DFT results

We ran r2SCAN+rVV10, against HSE06's band edges on H_{i} in Cd3Sn2TeI4Br4 (P-3m1) and found that its H⁺ interstitial formation energy at the valence band edge is 1.18 eV.
We ran hybrid DFT (HSE06) on In12Ga11Si2P23 (P3m1) and found that its E_form is -0.34 eV per atom.
We ran r2SCAN+U on Li2MgMnSc2O6 (Fddd) and found that its G is 90 GPa and its Young's modulus E is 222 GPa.
We ran G0W0@r2SCAN on the lead hafnium oxide Pb3HfO8 (P2) and found that its theoretical E_g^G₀W₀ is 1.81 eV.
We ran a learned potential, on a structure that the potential relaxed and DFT didn't on ScHf5N8 (C2/m) and found that its MLIP-relaxed volume (no DFT relaxation) is 13.11 Å^3/atom, its ΔE_f with both energy and relaxation from an ML potential instead of DFT is -1.642 eV per atom and its ΔE_MLIP vs. competing phases (MLIP-relaxed, not DFT-relaxed) is 156 meV per atom.
When neutral V_{Ga} in perovskite gadolinium orthogallate is calculated with DFT (r2SCAN), the vacancy-induced Δμ_tot is 1 Bohr magnetons.
When the sodium zirconium oxide NaZr4O4 (P2/m) is calculated with a learned potential, on a structure that the potential relaxed and DFT didn't, the MLIP-relaxed volume (no DFT relaxation) is 16.41 Å^3/atom, the ΔE_f with both energy and relaxation from an ML potential instead of DFT is -2.356 eV per atom and the ΔE_MLIP vs. competing phases (MLIP-relaxed, not DFT-relaxed) is 242 meV per atom.
We ran r2SCAN+rVV10 on the (001) surface of Ba2Nb2O7 (Pnma) and found that its surface energy per unit area is 0.45 J m-2.
When Hf2Pb2N (P-3m1) is calculated with DFT (r2SCAN), the average volume per atom is 21.6 Å^3/atom.
We ran DFT (r2SCAN) on LiBa2YH4O2 (I4/mmm) and found that its average volume per atom is 14.9 Å^3/atom.
When CsNaTl6Sr12O16 (P3m1) is calculated with r2SCAN+rVV10, the average volume per atom is 19.6 Å^3/atom.
When the rubidium holmium iodide Rb3Ho2I9 (P63/m) is calculated with r2SCAN+rVV10, the E_form is -1.62 eV per atom.
When InSbO4 (P21/c) is calculated with r2SCAN+rVV10, the net magnetization is 0.00 μB per atom.
When a (100)-oriented surface of hafnium tin oxide Hf3Sn2O8 (Pc) is calculated with DFT (r2SCAN), the surface energy per unit area is 0.08 J m-2.
We ran r2SCAN+U+rVV10 on MnSbS2Br (C2/m) and found that its G is 26 GPa and its Young's modulus E is 65 GPa.
We ran the study of doping limits (r2SCAN+rVV10, against HSE06's band edges) on LiCu4Mg9BeAl5Te20 (I-4) and found that its n-type Fermi-level pinning position below the conduction band edge is 1.43 eV, its p-type Fermi-level pinning energy above the valence-band maximum is 0.63 eV and its doping limit (lesser of n-type and p-type) is 0.63 eV.